Computed values

[r2SCAN+rVV10] Si₃₀C₁₀O₅₅H₃₀ supercell representing OSG (SiCOH) with 1 terminal methyl per 3 Si, reaction Si-CH3 + NH3 → Si-NH2 + CH4 of one molecule with one Si-CH3 bond, attack at the Si of one SiO3C1 unit, 1.83 Å bond taken as typical, leaving C attached to 3 H and 1 Si at 108°, 112° and 113° to this bond (remark: this method missed its lab check on reaction energies; the glass is a bond-switching model): E(reacted glass) + E(gas-phase by-product) − E(pristine glass) − E(gas-phase reactant) = -0.66 eV
[DFT-PBEsol] Pd₂Si (space group #189), random substitution of palladium by silicon, concentration 5% on the palladium sublattice, 3.2 per 100 sites overall (remark: a cell changed shape, which a film might not allow): typical Si–Si nearest-neighbor distance = 3.20 Å, typical distance d(Si–Pd) to the closest Pd atom = 2.40 Å, typical Pd–Pd nearest-neighbor distance = 2.79 Å
[LDA on r2SCAN geometries] AsNb (space group #109), slip along [1-10] on the (001) plane, glide plane in the 1.97 Å interlayer gap (remark: not checked against measurements): γ_us (normal relaxation only) = 1619 mJ/m²
[ωB97M-V//ωB97X-D3(BJ)] gas-phase ion-pair formation e⁻ + n-C3F7I → CF3CF2CFI⁺ + F⁻ + e⁻, parent molecule: heptafluoro-1-iodopropane (remark: not checked against measurements): reaction threshold energy from thermochemistry at 0 K = 10.03 eV
[RPBE//rev-vdW-DF2] the reaction SiHCl* → SiCl* + H* on Mo(110): energy barrier for the surface reaction from the adsorbed initial state = 0.13 eV
[PBEsol on r2SCAN+rVV10 geometries] a shorted capacitor of wurtzite AlN (0001) between NiO2-ended LaNiO3(001) electrodes, 8 cation planes thick, cubic perovskite LaNiO3 strained to fit the film, single domain (remark: the same calculation in r2SCAN+rVV10 missed its lab check; an electrode reconstructed; an interface reacted; sensitive to spin; includes any change in the interface's bonding): electron barrier change ΔΦ_n upon polarization switching (away from the electrode minus toward it) = -0.16 eV
[HSE06 at r2SCAN's lattice] bixbyite In₂O₃ (space group #206), P_In, charge +2, C2 symmetry, local vibrational mode: the 3rd highest of 4 (remark: its lab check passed, but had no case like this): harmonic vibrational frequency = 892 cm-1
[DFT-r2SCAN] H_i defect in amorphous In-Ga-Zn oxide, cation ratio In:Ga:Zn = 2:2:1, H attached to In at a distance of 1.75 Å, q = -1, no O closer to H than the one at 2.75 Å (remark: a learned potential made the glass; this method's wavenumbers just missed their lab check): highest harmonic wavenumber of H = 1660 cm-1, net Bader charge of H = -0.38 e
[DFT-r2SCAN] additional potassium atom in the amorphous La₂O₃ matrix, net charge +1, mean of the cells (remark: a learned potential made the glass): Bader charge of K at the start of migration = 0.80 e, total magnetic moment in the initial state of migration = 0 μB, nearest-neighbour distance of K in the initial state of migration = 2.50 Å, elastic strain energy of the glass network at the start of migration = -0.81 eV
[PBE0-D3(BJ)/SMD//B3LYP-D4] the aqueous cleavage of the Si-N bond of Si(OH)3-NH2 (a cluster model of silicon nitride) by acid hydrolysis with H3O⁺, no further explicit waters, etchant at 1 mol/L, associative path (remark: this method missed its lab check; with so few waters the separated reactants lie too high, so the etchant seems too reactive; ωB97M-V's Si-N barriers are far below those from measured etch rates): Δ‡G at 25 °C (greatest increase from the reactants or any preceding local minimum) = 77.5 kJ mol⁻¹, common logarithm of the transition-state theory (TST) rate per bond per second in 1 molar etchant at 25 °C = -0.8
[r2SCAN+rVV10//rev-vdW-DF2] OC(O)C(O)CC(O)O/Cu(111) adsorption system (remark: the same calculation in rev-vdW-DF2 missed its lab check): reaction energy to form it from the gases H₂O, CH₄ and H₂ = 9.14 eV
[HSE06 on r2SCAN+rVV10 geometries] rock salt GaN with Be on 8.33% of the cation sites and O on 8.33% of the anion sites, stress-free, one quasi-random Ga44Be4N44O4 cell (remark: this method missed its lab check): theoretical E_gap (counting any defect levels) = 2.21 eV
[RPBE//r2SCAN+rVV10] bare tetragonal SrTiO3(001), TiO2-ended, etch step *OH + *OH → *O + H2O(g) (H2O forming from OH and a neighbouring OH; once the site has reacted with 2 HBr), 1.21 nm² cell (remark: not checked against measurements; the initial surface may have a lower form): forward activation energy = 0.80 eV, activation energy of the reverse reaction, measured from the adsorbed products = 0.19 eV
[PBEsol on r2SCAN+rVV10 geometries] vacant O site at the 180° domain wall lying in the (100) plane of the polar o-phase (Pca2₁) of HfO₂, 4-coordinate O site, defect at (0.25, 0.25, 0.25) of the nonpolar prototype cell, charge state +2, one per 51 Å² of a wall that preserves the tetragonal pattern and polar-layer registry (remark: not checked against measurements; the fixed cell favours places midway through a step; uncorrected for its images' field, which can attract the wall): binding energy between defect and domain wall, E_b > 0 for attraction = 0.274 eV
[RPBE] Σ13(431)[-111] symmetric tilt GB in fcc Rh (remark: the same calculation in r2SCAN missed its lab check): grain-boundary energy, γ_GB = 1.433 J m⁻²
[ωB97M-V/SMD//B3LYP-D4] aqueous cleavage of the Hf-O bond of Hf(OH)3-OY(OH)2(H2O) (a cluster model of doped or mixed HfO2) by HF2⁻, with 3 extra explicit water molecules and 1 M etchant, route where the new group first attaches to the metal (remark: this method missed its lab check; no saddle was found, so a constrained structure stands in for it; includes the metal's uptake of water; the metal may hold too few waters; forms with a further bridge, which can be much lower, were left out): Gibbs free energy of TS3 (Hf-O bond cleavage) relative to the separated reactants at 25 °C = -100.0 kJ mol⁻¹
[DFT-HSE06] Sn substituting for S in free-standing monolayer 2H-MoS₂ (remark: not checked against measurements): formation energy when neutral (from α-Sn and α-S) = 2.93 eV
[DD-r2SCAN] CuAu-I ordered In₀.₅Ga₀.₅As (space group #115), Pt_Ga, net spin moment: 0 μB for charge +1, 1 μB for charge 0 (remark: the spin is unsure; such values missed their lab check): Franck–Condon energy E_FC in final charge state +1, from the ground-state geometry of initial charge state 0 = 0.07 eV, mean number of phonons emitted (Huang–Rhys factor) on relaxing in charge state +1 from the charge 0 geometry = 4.5, effective mode energy in charge state +1, one-dimensional +1/0 configuration coordinate = 12 meV, Franck–Condon energy E_FC in final charge state 0, from the ground-state geometry of initial charge state +1 = 0.07 eV, mean number of phonons emitted (Huang–Rhys factor) on relaxing in charge state 0 from the charge +1 geometry = 4.9, effective mode energy in charge state 0, one-dimensional +1/0 configuration coordinate = 13 meV
[RPBE//rev-vdW-DF2] CCCCC adsorbed on the Si-terminated Mo₃Si(110) surface (remark: the same calculation in rev-vdW-DF2 missed its lab check): formation energy relative to CH₄(g) and H₂(g) = 10.11 eV
[PBE0-D3(BJ)//ωB97X-D3(BJ)] reaction SiOF₂(g) + e⁻ → SiOF⁻(g) + F(g) (remark: not checked against measurements): reaction threshold energy from thermochemistry at 0 K = 3.15 eV
[r2SCAN+rVV10//rev-vdW-DF2] reaction MeCpH* → (MeCp)* + H* on Ru(0001), MeCpH: 1-methylcyclopentadiene (remark: the same calculation in rev-vdW-DF2 missed its lab check): energy barrier for the surface reaction from the adsorbed initial state = 0.28 eV, transition-state energy relative to the gas-phase reactant = -2.50 eV
[r2SCAN+rVV10] CoCp(CO)2 adsorbed on α-cristobalite SiO2(101) with 2.4 OSiMe3 and 2.4 OH per nm², molecularly adsorbed at 0.61 per nm² (remark: one of several forms of this termination): E_def,surf = 0.05 eV, distortion energy of the adsorbate, E_dist,ads = 0.01 eV, adsorbate-surface interaction energy relative to the deformed fragments = -0.65 eV, nonlocal dispersion component of E_ads = -0.48 eV
[ωB97M(2)//PBE0-D3(BJ)] gas-phase reaction BMeF2 → BF2 + Me (remark: not checked against measurements): DH_298 (bond dissociation enthalpy) = 462.7 kJ mol⁻¹
[HSE06-D3(BJ)//r2SCAN+rVV10] clean MgO(100) slab, reaction Mg* + Htfac(g) → Mg(tfac)* + H* (on O) (tfac = trifluoroacetylacetonate) at a top Mg atom (originally bonded to 5 O), surface unit cell of 1.41 nm² (remark: not checked against measurements): ligand uptake energy (negative = exothermic) = -1.82 eV